Ni₂P₃Pd₄ (#38) | r2SCAN meta-GGA | permittivity at 633 nm (ε1) -0.37 | permittivity at 633 nm (ε2) 19